- MgZnGa2 in Cmcm: r2SCAN meta-GGA (ρλ)_max (worst transport axis) 16.1 ×10⁻¹⁶ Ω m²
- tetragonal FePd5Cu4 in P4/mmm, #123: r2SCAN meta-GGA theoretical VBM–CBM gap 0.00 eV
- tetragonal Ta6WFe in I4/mmm, #139: r2SCAN meta-GGA magnitude of the Fe spin magnetic moment with spin-orbit coupling 1.79 μB
- Heusler MgPd2Sb: r2SCAN meta-GGA L* value 74, CIELAB a* -7, CIELAB b* -2, CIELAB chroma C* 7
- monoclinic Y3NiIr in C2/m, #12: r2SCAN meta-GGA plasma frequency ωp 2.51 eV, root-mean-square Fermi velocity 2.60 ×10⁵ m/s, ρ0λ product 22.9 ×10⁻¹⁶ Ω m², lowest free-carrier plasma energy 1.89 eV, plasma frequency along the direction where it is highest 2.85 eV, best-axis ρλ 16.9 ×10⁻¹⁶ Ω m²
- Cm2BrCl5 in Pm: r²SCAN+rVV10 per-atom curium 6d orbital population (occupied states) 1.7, per-atom curium 5f orbital population (occupied states) 7.1, mean energy of filled Cm 5f states referenced to the top of the valence band -1.61 eV, per-atom electron population of the occupied Br(4p) states 5.3, centroid of the occupied Br 4p PDOS (E_VBM = 0) -1.14 eV, per-atom electron population of the occupied Cl(3p) states 5.4
- trigonal Rb3Mn2SnF9 in P-3m1, #164: r²SCAN+U formation energy per atom -2.87 eV/atom
- W2Co3Rh3 in Amm2: r2SCAN meta-GGA formation energy per atom -0.07 eV/atom
- cubic Zr6ZnBi in Pm-3, #200: r2SCAN meta-GGA bulk modulus B 100 GPa
- YNiZn2 in Cmcm: r2SCAN meta-GGA modulus of rigidity (G) 31.4 GPa, elastic modulus (E) 84.5 GPa, transverse contraction ratio 0.35, mass per unit volume 6.63 g/cm3, bulk modulus 90.6 GPa, Ranganathan–Ostoja-Starzewski anisotropy index 0.34
- rhombohedral BaGaF6 in R-3m, #166: r2SCAN meta-GGA Curie temperature 92 K, mean-field estimate of the ordering temperature 164 K, Weiss constant θ 164 K, magnon energy bandwidth 947 meV
- rhombohedral YMg3Rh8 in R3m, #160: r2SCAN meta-GGA EFG tensor eigenvalue Vzz for Y -0.06 ×10²¹ V/m², Y quadrupolar asymmetry parameter ηQ 0.00